First-principles data

[rev-vdW-DF2] α-Al2O3(0001) hydroxylated to 15.3 bridge-bonded OH per nm², ordered monolayer of the silanetriol C6H7F9O3Si (O-H* + R-Si(OH)3 → O-Si(OH)2R* + H2O, R = 1H,1H,2H,2H-perfluorohexyl), molecules packed at 2.56 per nm², 1 to a cell (remark: the silanes aren't cross-linked): tail gauche bond count = 0 per cell, mean number of surface anchoring bonds = 1 per molecule, d(Si_mol–O_surf) = 1.64 Å
[rev-vdW-DF2] clean Au(111), ordered monolayer of the carboxylic acid C12H22O2 (R-COOH → RCOO* + ½ H2, R = undec-10-enyl), molecules packed at 4.58 per nm², 1 to a cell (remark: without the herringbone reconstruction): tail gauche bond count = 0 per cell, mean number of surface anchoring bonds = 2 per molecule, mean molecule–substrate oxygen–gold bond distance = 2.24 Å
[rev-vdW-DF2] bare Rh(111), ordered monolayer of the carboxylic acid C12H24O3 (R-COOH → RCOO* + ½ H2, R = 11-hydroxyundecyl), 4.02 molecules per nm², 1 per cell: tail gauche bond count = 0 per cell, mean number of surface anchoring bonds = 2 per molecule, mean molecule–substrate oxygen–rhodium bond distance = 2.08 Å
[rev-vdW-DF2] (2×1) phase of H on Ge(100) with all dimers doubly occupied (one H per dimer atom), ordered monolayer of the alkene C13H27N (Ge-H* + R-CH=CH2 → Ge-CH2CH2R*, R = 11-aminoundecyl), molecules packed at 3.13 per nm², 1 to a cell: tail gauche bond count = 0 per cell, mean number of surface anchoring bonds = 1 per molecule, d(C_mol–Ge_surf) = 2.00 Å
[rev-vdW-DF2] clean rutile TiO2(110) slab, ordered monolayer of the phosphonic acid C11H25O4P (R-PO(OH)2 → RPO3H* + H*, R = 11-hydroxyundecyl, H* on a surface anion), molecules packed at 5.23 per nm², 2 to a cell (remark: sensitive to the slab's thickness; not every molecule is bonded to the surface; protons moved, so the layer isn't quite the equation's product): tail gauche bond count = 0 per cell, mean number of surface anchoring bonds = 1 per molecule, mean molecule–substrate oxygen–titanium bond distance = 2.17 Å
[rev-vdW-DF2] bare β-Ga2O3(010), ordered monolayer of the phosphonic acid C8H19O3P (R-PO(OH)2 → RPO3H* + H*, R = octyl, H* on a surface anion), 1.46 molecules per nm², 1 per cell (remark: protons moved, so the layer isn't quite the equation's product): tail gauche bond count = 0 per cell, mean number of surface anchoring bonds = 2 per molecule, mean molecule–substrate oxygen–gallium bond distance = 1.85 Å
[rev-vdW-DF2] bare Pt(111), ordered monolayer of the phosphonic acid C18H39O3P (R-PO(OH)2 → RPO3* + H2, R = octadecyl), 4.28 molecules per nm², 2 per cell: tail gauche bond count = 0 per cell, mean number of surface anchoring bonds = 3 per molecule, mean molecule–substrate oxygen–platinum bond distance = 2.07 Å
[rev-vdW-DF2] clean Ta(110), ordered monolayer of the phosphonic acid C6H6F9O3P (R-PO(OH)2 → RPO3H* + ½ H2, R = 1H,1H,2H,2H-perfluorohexyl), molecules packed at 3.72 per nm², 2 to a cell: tail gauche bond count = 0 per cell, mean number of surface anchoring bonds = 2.5 per molecule, mean molecule–substrate oxygen–tantalum bond distance = 2.16 Å
[rev-vdW-DF2] β-Si3N4(0001) with 6.0 OH and 6.0 NH per nm², ordered monolayer of the silanetriol C12H25F3O3Si (O-H* + R-Si(OH)3 → O-Si(OH)2R* + H2O, R = 12,12,12-trifluorododecyl), 2 molecules per nm², 1 per cell (remark: the silanes aren't cross-linked): tail gauche bond count = 0 per cell, mean number of surface anchoring bonds = 1 per molecule, d(Si_mol–O_surf) = 1.65 Å
[rev-vdW-DF2] bare (001)-oriented monoclinic HfO2 surface, ordered monolayer of the thiol C6H5F9S (R-SH → RS* + H*, R = 1H,1H,2H,2H-perfluorohexyl, H* on a surface anion), molecules packed at 1.9 per nm², 1 to a cell (remark: includes a rearrangement of the surface): tail gauche bond count = 0 per cell, mean number of surface anchoring bonds = 2 per molecule, mean molecule–substrate sulfur–hafnium bond distance = 2.67 Å
[rev-vdW-DF2] bare ZrN(100) surface, ordered monolayer of the thiol C12H26S (R-SH → RS* + ½ H2, R = dodecyl), molecules packed at 3.18 per nm², 1 to a cell: tail gauche bond count = 0 per cell, mean number of surface anchoring bonds = 2 per molecule, mean molecule–substrate sulfur–zirconium bond distance = 2.75 Å
[rev-vdW-DF2] bare Al(111), ordered monolayer of the phosphonic acid C11H25O3P (R-PO(OH)2 → RPO3H* + ½ H2, R = undecyl), 4.84 molecules per nm², 1 per cell: tail gauche bond count = 0 per cell, mean number of surface anchoring bonds = 2 per molecule, mean molecule–substrate oxygen–aluminum bond distance = 1.96 Å
[rev-vdW-DF2] bare MgO(100) surface, ordered monolayer of the sulfonic acid C4H10O3S (R-SO3H → RSO3* + H*, R = butyl, H* on a surface anion), molecules packed at 4.55 per nm², 2 to a cell: tail gauche bond count = 0 per cell, mean number of surface anchoring bonds = 2 per molecule, mean molecule–substrate oxygen–magnesium bond distance = 2.05 Å
[rev-vdW-DF2] bare β-Mo2N(001), ordered monolayer of the thiol C8H18S (R-SH → RS* + ½ H2, R = octyl), molecules packed at 5.54 per nm², 1 to a cell (remark: r2SCAN+rVV10's magnetism here may be an artefact): tail gauche bond count = 0 per cell, mean number of surface anchoring bonds = 3 per molecule, mean molecule–substrate sulfur–molybdenum bond distance = 2.63 Å
[rev-vdW-DF2] bare (-111)-oriented monoclinic ZrO2 surface, ordered monolayer of the carboxylic acid C12H22O2 (R-COOH → RCOO* + H*, R = undec-10-enyl, H* on a surface anion), molecules packed at 4.51 per nm², 2 to a cell: tail gauche bond count = 0 per cell, mean number of surface anchoring bonds = 1.5 per molecule, mean molecule–substrate oxygen–zirconium bond distance = 2.22 Å
[rev-vdW-DF2] clean rutile GeO2(110) slab, ordered monolayer of the thiol C8H18S (R-SH → RS* + H*, R = octyl, H* on a surface anion), molecules packed at 3.74 per nm², 2 to a cell (remark: sensitive to the slab's thickness): tail gauche bond count = 0 per cell, mean number of surface anchoring bonds = 1 per molecule, mean molecule–substrate sulfur–germanium bond distance = 2.34 Å